Simulation summary

[B3LYP-D4/C-PCM with 12 explicit outer waters] [In(C2H3O2)(OH)(H2O)4]+ (solvent: water), octahedral, singlet, ligand bound by 1 carboxyl O; ligand, in any protonation state: acetate: average In–O bond distance for coordinated carboxy groups = 2.210 angstrom, average In–O(hydroxide) bond length = 2.100 angstrom, mean In–O(H2O) bond length = 2.217 angstrom, number of H-bonds donated by the solute to the outer waters = 7, H-bond count with outer waters (solute as acceptor) = 3
[HSE06 on r2SCAN geometries] amorphous In-Ga-Zn oxide (In:Ga:Zn = 2:1:1), Zn atom (neighbours O at 1.92, 1.93 and 2.19 Å; H at 1.63 and 1.68 Å; nearest metal Zn at 2.80 Å; 1.63 Å from the defect) at an O vacancy holding two H (charge +1; as two H on metals; the missing O was bonded to 1 In, 1 Ga and 1 Zn; nearest metals Zn at 1.7 Å, Ga at 2.0 Å, In at 2.3 Å, Ga at 2.8 Å and Zn at 3.6 Å) (remark: a learned potential made the glass; the structure isn't a minimum in HSE06; this form is never the stable one in HSE06): s-projected atomic spin population (PAW sphere) = -0.008 electrons, p-electron spin moment of the atom within its PAW sphere = 0.010 electrons, d component of the site-projected spin magnetisation (PAW sphere) = 0.076 electrons
[RPBE] Mo self-diffusion along the Σ3 (111)[1-10] symmetric tilt grain boundary in bcc Mo (remark: the same calculation in r2SCAN missed its lab check): vacancy formation energy of Mo = 0.87 eV, formation energy of the Mo self-interstitial atom (SIA) = 0.99 eV
[HSE06] wurtzite AlN (space group P63mc), Hf on Al's site, in its lowest form at each charge (remark: not checked against measurements): formation energy change ΔE_form at the VBM for defect charge +1 and a -1.5% hydrostatic change in cell volume = 160 meV, formation energy change ΔE_form at the VBM for defect charge +1 and a +1.5% hydrostatic change in cell volume = -155 meV, E_form(ε_biax = -2%) − E_form(ε_biax = 0), (001) plane, q = +1, EF = EV = 231 meV, E_form(ε_biax = +2%) − E_form(ε_biax = 0), (001) plane, q = +1, EF = EV = -237 meV, strain-induced shift in formation energy for the lowest-energy defect orientation, uniaxial stress along [100], -1% strain, q = +1, EF = E_VBM = 36 meV, strain-induced shift in formation energy for the lowest-energy defect orientation, uniaxial stress along [100], +1% strain, q = +1, EF = E_VBM = -41 meV
[ωB97M-V//ωB97X-D3(BJ)] reaction InF3(CO)(g) + e⁻ → InF3⁻(g) + CO(g) (remark: not checked against measurements): thermodynamic threshold energy at 0 K = -2.01 eV
[LAK ΔSCF on r2SCAN geometries] a-In–Ga–Zn–O with cation ratio In:Ga:Zn = 1:3:6, O atom (neighbours Zn at 1.93 Å (which has 4 O), Zn at 2.02 Å (5 O), Zn at 2.05 Å (4 O), In at 2.12 Å (5 O)), defect-free quenched configuration #3 (remark: not checked against measurements; a learned potential made the glass): oxygen 1s core-level binding energy minus its mean value in the film without defects = -0.88 eV
[r2SCAN+rVV10] β-Si3N4(0001) with 6.0 NH2 and 6.0 NH per nm², etch step (*N)2SiF2 + HF(g) + iPrOH(g) → (*N)SiF3 + *NH + CH3(CH(CH3)(OH))(g) (HF breaking the Si-N back bond, with iPrOH as the proton's relay; once the site has reacted with 1 HF; the site also has a dative bond to *NH2), 1.50 nm² cell: highest occupied level of the slab relative to the vacuum level before reaction = -4.58 eV, E_LUMO (slab, before reaction, vs. vacuum) = -0.71 eV, slab HOMO energy vs. vacuum after reaction, with any gas-phase product removed = -4.53 eV, slab LUMO energy vs. vacuum after reaction, with any gas-phase product removed = -0.58 eV
[r2SCAN-D4/SMD//B3LYP-D4 with 12 explicit outer waters] dissociation of [VO(OH)(H2O)4]⁺ into [VO(OH)2(H2O)2], H2O and H⁺ in water (remark: the same calculation in ωB97M-V/SMD missed its lab check; the method's mean absolute error on like measurements is 2.6 log units): pK_a at 25 °C = 2.3
[harmonic transition-state theory on r2SCAN+rVV10//rev-vdW-DF2] dissociation step *Ir(CH2CHCH2)(CO)3 → *Ir(CO)3 + *CH2CHCH2 on the (111) facet of Ir (remark: the same calculation in rev-vdW-DF2 missed its lab check on barriers; it probably has a faster way to split): log10 kb (s⁻¹ per site, unit coverages) at 300 °C = 2.0, log10 of the reaction probability per gas-surface collision at 300 °C = 0.0
[r2SCAN+rVV10] hydrogenated a-SiCN containing 39 atom % H (Si36N22C28H54 supercell), reaction Si-N + HBr → Si-Br + H-N of one molecule with one Si-N bond, one site selected as typical, initial bond length 1.77 Å, attacked Si linked to 3 N and 1 C, leaving-group N to 3 Si at 118° and 122° to the bond being broken (remark: this method missed its lab check on reaction energies; the glass is a bond-switching model): Gibbs energy of reaction ΔrG (25 °C, all partial pressures 1 bar) = -0.09 eV, Gibbs energy of reaction ΔrG (400 °C, all partial pressures 1 bar) = 0.49 eV, Gibbs energy of reaction ΔrG (900 °C, all partial pressures 1 bar) = 1.24 eV
[ωB97M-V/C-PCM//B3LYP-D4] aqueous Ga-P scission with OH⁻ as the etching species (Ga(OH)2(H2O)-PH2 cluster for GaP), 1 M etchant, +2 explicit H2O, hydrolytic cleavage (remark: this method missed its lab check; the metal has fewer neighbors than in many solids, so may react far more easily than its film; the metal may hold too few waters; ωB97M-V's barriers on metals are below measured ones): activation free energy at 25 °C (largest rise from the reactants or any earlier minimum) = 97.3 kJ mol⁻¹, log10 of the Eyring rate constant per bond (s⁻¹) at 25 °C and 1 M etchant = -4.3
[r2SCAN+rVV10] P21/c-phase HfO2 with 12.5% of cation sites Y, 6.25% of cation sites Ce and 3.12% of O sites vacant to compensate charge, cell and ions relaxed to zero stress, single Hf26Y4Ce2O62 SQS cell (remark: not checked against measurements): Hill average of the bulk modulus, KH = 193 GPa, modulus of rigidity (Hill average) = 86 GPa
[r2SCAN+rVV10] anatase-type TiO2 containing 1 oxygen vacancy and 2 Ti-site Y for every 16 formula units, most stable of the configurations tested, unstressed, P1 space group (remark: not checked against measurements; the anatase cell is probably only metastable): effective number of neighbours coordinating titanium = 5.6, max. Ti displacement from ideal site = 0.38 angstrom, max. O displacement from ideal site = 0.58 angstrom
[a mean-field microkinetic model on optB88-vdW//rev-vdW-DF2 (worse than guessing on published processes)] thermal ALD of Rh on Rh(111) from Rh(CH2CHCH2)(CO)2, then O3, doses: 10 Pa for 2 s then 100 Pa for 10 s, with 5 s purges (remark: this model missed its lab check; depends on steps whose barriers are unknown; the model has no sink for the precursor's carbon, so any that stays limits growth; unlimited, CVD-like growth from an endless supply of gas, with solid C favoured): net Rh growth per cycle at 300 °C = 73 atoms/nm², net Rh growth per cycle at 400 °C = 3100 atoms/nm²
[rev-vdW-DF2//r2SCAN+rVV10] amorphous WO3 with 4.1 OH/nm² (model of the native oxide on W), reaction [C4H9S]* + MoO2Cl2 → Cl* + [C4H9S]MoO2Cl at a full inhibitor layer of butanethiol (bound by BuSH + OH* → C4H9S* + H2O; 4.1 per nm²), supercell area of 1.46 nm² (remark: not checked against measurements; one patch of a glass that a learned potential made; the separated products may be too high): ΔE_rxn (separated reactants → separated products) = 0.38 eV
[r2SCAN+rVV10] amorphous hydrogenated silicon carbide (a-SiC:H) containing 42 at.% hydrogen (Si40C44H60 model), reaction Si-Si + H2O → Si-OH + H-Si of one molecule with one Si-Si bond, attack at Si bearing 3 C and 1 Si, leaving Si bearing 3 C and 1 Si at 96°, 101° and 118° to the reacting bond, one 2.4 Å bond chosen for low transition-state energy (remark: the glass is a bond-switching model): ZPE correction to the energy of the reactant complex (relative to the isolated molecule and pristine glass) = 0.04 eV, ZPE(products) − ZPE(free reactant molecule) − ZPE(empty glass) = 0.08 eV